DFT results

Q: What does r²SCAN give for Cs2InGaF6 [No. 1]?
A: The formation energy is -2.77 eV/atom.

Task: estimate the r²SCAN result for hollandite-type BaRu6O12.
Answer: formation energy -1.37 eV/atom

Task: estimate the r²SCAN result for CaYCrNbO6 [Pc].
Answer: formation energy -3.10 eV/atom

Q: What does r2SCAN+rVV10 give for CsNaAl2Te2S2 [C2/m]?
A: The formation energy is -1.14 eV/atom.

Q: What does r²SCAN give for PbMg31Zn8O40 [No. 87]?
A: The formation energy is -2.60 eV/atom.

Task: estimate the r²SCAN result for cubic CdIn2S4.
Answer: formation energy -0.81 eV/atom

Q: What does r2SCAN+rVV10 give for LiPd4GeSi [No. 123]?
A: The formation energy is -0.58 eV/atom.

Q: What does r²SCAN give for Ti9Sn4C6 [No. 164]?
A: The formation energy is -0.82 eV/atom.

Q: What does r²SCAN give for Nd8O9Se3 [No. 12]?
A: The formation energy is -3.35 eV/atom.

Q: What does r2SCAN+rVV10 give for Sr2CBi [No. 122]?
A: The formation energy is -0.70 eV/atom.

Q: What does vdW-DF-cx give for GeNF [P-3m1]?
A: The formation energy is -1.03 eV/atom.

Q: What does r2SCAN+U give for Ni2TiSi2O8 [No. 14]?
A: The formation energy is -2.48 eV/atom.